DFT results

low-density a-InGaZnO₄ model with ρ = 4.75 g·cm⁻³, Ga atom (neighbours O at 1.79, 1.85 and 1.93 Å; nearest metal Zn at 2.92 Å; 1.85 Å from the defect) with the most spin in its sphere at an O vacancy (charge +1; the missing O was bonded to 1 In and 2 Ga; nearest metals Ga at 1.9 Å, In at 2.2 Å, Ga at 2.6 Å, Zn at 3.2 Å and Zn at 3.3 Å) by HSE06 on r²SCAN geometries (remark: a learned potential made the glass; this form is never the stable one in HSE06) -> s-channel spin population in the atom's projector augmented-wave sphere 0.060 electrons, p-orbital spin population in the atom's PAW sphere 0.073 electrons, d-orbital spin population in the atom's PAW sphere 0.015 electrons